Calculated properties

SiH2(NHtBu)2 adsorbed on bare Ta(110), adsorbed as the whole molecule, 0.81 per square nanometre
functional: vdW-DF2
remark: at best metastable, as a reacted form is lower in r2SCAN+rVV10
min. d(Si–Ta), adsorbate Si to surface Ta: 2.66 angstrom

a-InGaZnO4 obtained at a quenching rate of 3 K ps⁻¹, In atom (neighbours O at 2.04, 2.05, 2.09, 2.17 and 2.24 Å; nearest metal Ga at 3.06 Å; 2.64 Å from the defect) at interstitial H (charge +1; as a hydroxyl; nearest metals Ga at 2.4 Å, Zn at 2.5 Å, In at 2.6 Å, In at 3.1 Å and Zn at 3.1 Å)
functional: DFT-r2SCAN
remark: such values missed their lab check, which had only other elements; a learned potential made the glass
quadrupole coupling constant C_Q of ¹¹⁵In: 265 MHz
electric field gradient asymmetry parameter: 0.26

cubic intermetallic NiAl (Pm-3m), Nb diffusion by exchange with a vacancy, substituting for Al, as a complex with a vacant Al site
functional: DFT-r2SCAN
remark: not checked against measurements; an upper bound; activation energies built on it missed their lab check
migration barrier in all three dimensions: 2.14 eV
peak energy of the highest impurity–vacancy exchange step, measured from the most strongly bound impurity–vacancy pair: 1.72 eV

CoSi2 (Fm-3m), randomly placed interstitial C atoms, 2.9 per 100 lattice sites, begun near sites of Co, with those atoms pushed between the sites instead
functional: LDA on PBEsol geometries
Fermi-level DOS per atom: 0.25 states/(eV atom)

polar orthorhombic (Pca21) Hf0.5Zr0.5O2 with N on 3.12% of the anion sites and compensating vacancies on 1.56% of the O sites, (111) film at 0% biaxial strain, one quasi-random Hf16Zr16O61N2 cell
functional: r2SCAN+rVV10
remark: not checked against measurements
average low-frequency dielectric constant at constant strain: 22.8
through-thickness static dielectric constant at fixed strain: 22.7
orientationally averaged ε∞: 4.97
εaa(0) at fixed strain, a being the long axis: 20.2
ε22^S (static): 24.0
εcc(0) at fixed strain, c being the polar axis: 24.2

reaction Ir(CH2CHCHCH2)(Cp)* + O* → Ir(CH2CHCCH2)(Cp)* + OH* on Ir(111) precovered with 7.4 O per nm², A = 1.61 nm²
functional: rev-vdW-DF2
remark: this method missed its lab check on clean surfaces' barriers; the barrier may be too high, as the path starts above the reactants' lowest state; a lower path, on which other bonds change too, may exist
transition-state energy relative to the separately adsorbed reactants: 1.57 eV

amorphous SiO2 with 4.1 OH per nm², band of the antisymmetric C-H stretch of CH2 bonded to C and N (2 modes per cell) at the reacting site after the step O-H* + SiMe3(NEt2) → O-SiMe2(NEt2)* + CH4, 1.5 nm² cell
functional: DFT-PBEsol
remark: such values missed their lab check in r2SCAN+rVV10; one small patch, and a learned potential made the glass; the product may have lower forms
mean harmonic wavenumber weighted by IR intensity: 2983 cm^-1

a shorted capacitor of polar (Pca21) Hf0.5Zr0.5O2 (001) between Mo(110) electrodes, 8 cation planes thick, ordered alloy, bcc Mo strained to fit the film, abrupt single-domain model, polarization counted from cubic fluorite, polarized from bottom to top, with one added O atom between cation planes 5 and 6 from the bottom, one per 79 Å², neutral cell, planes counted from the interface that the polarization points away from
functional: r2SCAN+rVV10
remark: not checked against measurements; the added atom left the layer that it was put in; the defect may be spread over several sites
layer-resolved defect-induced band shift vs. EF (cation layer 7): 0.52 eV
layer-resolved defect-induced band shift vs. EF (cation layer 8): 0.16 eV

gas-phase dissociation LaH(OEt)2⁻ → LaH(OEt) + OEt⁻
functional: ωB97M-V//ωB97X-D3(BJ)
remark: not checked against measurements
dissociation energy (T = 0 K): 3.70 eV

interstitial hydrogen near the interface between amorphous Al2O3 and the underlying amorphous Si3N4, host a-Al2O3, depth from interface 1: 4.6 Å, bonded neighbors: 1 O at q = +1, 1 Al at q = -1, Fermi level: VBM of a-Si3N4, reservoir: H2 molecules
functional: HISS
remark: one site in one model; its depth differs with its charge; not checked against measurements
E_f (q = +1): -1.45 eV

Ge–Si oxidation reaction between ClO⁻ and the GeH2(OH)–SiH3 molecular cluster model of SiGe in aqueous solution, explicit solvation by 3 extra waters, 1 molar etchant, oxidation in more than one elementary step
functional: ωB97M-V/C-PCM//B3LYP-D4
remark: this method missed its lab check; no saddle was found, so a constrained structure stands in for it
Gibbs free energy of the first transition state (Ge-O bond formation) relative to the separated reactants at 25 °C: 39.0 kJ mol⁻¹

Mo(110) surface with a 1/2 ML (2×1) oxygen overlayer in threefold sites, O atom (in C11H19O2; bonded to C, and to 2 Mo of the surface; one of 2 alike) of reacted 2,2,6,6-tetramethyl-3,5-heptanedione (enol) (split into C11H19O2 (on Mo) and H (on O)), surface coverage 0.55 nm⁻²
functional: r2SCAN ΔSCF on r2SCAN+rVV10 geometries
remark: not checked against measurements; other products may be lower
core-level O 1s binding-energy shift (relative to O bonded to C in gaseous Hthd, after adding the adsorbate-free surface's work function): 0.31 eV
initial-state part of the O 1s shift (relative to O bonded to C in gaseous Hthd, after adding the adsorbate-free surface's work function): 3.04 eV
final-state (screening) part of the O 1s shift (relative to O bonded to C in gaseous Hthd, after adding the adsorbate-free surface's work function): -2.73 eV

(2×1) phase of H-covered Si(001), band of the scissor of GeH2 bonded to two Si (one mode per cell) at the reacting site before the step H* + H* → H2(g) (with one atom from each of two neighbouring top atoms that aren't dimerised (SiH-H and GeH-H); each site atom also has an outer H), simulation cell of 2.4 nm²
functional: r2SCAN+rVV10
remark: not checked against measurements
IR band intensity per simulation cell (electric field along the surface normal): 7.3 km/mol

a single Pt adatom on W(211)
functional: DFT-PBEsol
adatom–W bond length (shortest) at the most stable site: 2.54 angstrom
elevation above the unadsorbed surface's outermost atom at the energetically lowest site: 1.19 angstrom
Bader charge at the preferred adsorption site: -0.87 e
absolute Hirshfeld spin moment of the adatom at its most stable site: 0.00 Bohr magnetons

cubic zirconium nitride ZrN (Fm-3m), substrate-free layer, 1.78 nm thick, parallel to the (110) plane, 11-atomic-layer film with current flowing along [001] at 300 K
functional: RPBE on rescaled r2SCAN geometries
remark: not checked against measurements
width-normalized ballistic conductance: 19.5 G₀/nm
area-specific ballistic conductance G_bal/A: 0.843 ×10¹⁵ S/m²
specific ballistic conductance (G/A) divided by its bulk value: 0.819
ratio of electrical conductivity to that of the bulk for a common constant relaxation time: 0.664
G↑/(G↑ + G↓) in the ballistic limit (↑ = majority spin): 50 %

F-doped α-Ga2O3 (space group R-3c), 1.04% F on the O sublattice, 6.5×10²⁰ cm⁻³, neutral dopants in a periodic supercell, undoped r2SCAN lattice parameters, without SOC
functional: TASK on r2SCAN geometries
remark: not checked against measurements
free-electron density normalized to the dopant density (n/N_dop): 1

amorphous In-Ga-Zn oxide (In:Ga:Zn = 1:4:1), Ga atom (neighbours O at 1.81, 1.84, 1.88 and 1.98 Å; nearest metal Zn at 2.82 Å; 2.61 Å from the defect) at interstitial H (charge +1; as a hydroxyl; nearest metals Ga at 2.5 Å, Ga at 2.6 Å, Ga at 2.6 Å, Ga at 3.1 Å and Ga at 3.2 Å)
functional: LAK ΔSCF on r2SCAN geometries
remark: not checked against measurements; a learned potential made the glass; without the cell's charged background, about 0.2 eV higher per unit of positive charge
ΔEB(Ga 2p) with respect to the pristine-film Ga average: 0.49 eV

the reaction RuCl4* + Si* → RuCl3* + SiCl* on Ru/Si-terminated CsCl-type RuSi(110) precovered with 14.4 Si per nm², 0.97 nm² cell
functional: rev-vdW-DF2
remark: this method puts whole depositions too far uphill; the surface itself rearranges; an adsorbed state may be short-lived; the layer rearranges into a higher form than its reference, and a lower one may exist
surface reaction energy ΔE, each adsorbate in its own cell: -1.65 eV

Cl⁻ formation from gaseous TaCl5(OH2) by electron-induced ion-pair dissociation, leaving TaCl4(OH2)⁺
functional: CCSD(T)//ωB97X-D3(BJ)
remark: not checked against measurements
thermodynamic threshold (T = 0 K): 6.95 eV

reaction Mo((CH3)3CN)2(N(CH3)2)2* → Mo(CH3C(CH2)(CH3)N)((CH3)3CN)(N(CH3)2)2* + H* on Si-terminated tetragonal MoSi2(112) precovered with 1.8 (CH3)3CN per nm², A = 1.65 nm²
functional: harmonic transition-state theory on r2SCAN+rVV10//rev-vdW-DF2
remark: the same calculation in rev-vdW-DF2 missed its lab check on clean surfaces' barriers; the surface itself rearranges; may be too fast, as any rise to the separated fragments isn't counted
log10 of the forward rate constant in s⁻¹ at 200 °C: -7.8
log10 of the forward rate constant in s⁻¹ at 300 °C: -4.1
log10 of the forward rate constant in s⁻¹ at 400 °C: -1.5
base-10 logarithm of the reaction probability per incident gas molecule at 300 °C, if not blocked by the layer: -12.3

clean (-111)-oriented monoclinic ZrO2 surface, F atom (bonded to C; F-C 1.36 Å) of intact adsorbed hexafluorobutadiene, surface coverage 0.75 nm⁻²
functional: HSE06 ΔSCF on r2SCAN+rVV10 geometries
remark: its lab check passed, but had no case like this; at best metastable, as a reacted form is lower
F 1s binding energy (referenced to the vacuum level of the adsorbate-free surface, calibrated to one measured line): 691.79 eV

Be/Hf co-doped zinc-blende GaN (16.7% Be and 16.7% Hf, as fractions of cation sites), fully relaxed Ga32Be8Hf8N48 supercell, one special quasi-random structure
functional: DFT-r2SCAN
remark: not checked against measurements
lattice parameter a: 4.494 angstrom

ruthenium (0001) bearing a complete H adlayer in the fcc positions, C atom (in a molecule with no bond to the surface; bonded to 3 H and N; one of 2 alike) of intact adsorbed SiMe3(NMe2), surface coverage 0.99 nm⁻²
functional: RPBE ΔSCF on r2SCAN+rVV10 geometries
remark: not checked against measurements
core-level C 1s binding-energy shift (relative to C bonded to 3 H and N in gaseous SiMe3(NMe2), after adding the adsorbate-free surface's work function): -1.17 eV

the gas-phase ligand exchange SiF2(CH2CH3)2 + Zn(C2H5)2 → SiF(CH2CH3)3 + Zn(C2H5)F
functional: ωB97M-V//ωB97X-D3(BJ)
transmission coefficient κ (Eckart tunneling, highest TS, 100 °C): 1
transmission coefficient κ (Eckart tunneling, highest TS, 200 °C): 1
transmission coefficient κ (Eckart tunneling, highest TS, 300 °C): 1
transmission coefficient κ (Eckart tunneling, highest TS, 400 °C): 1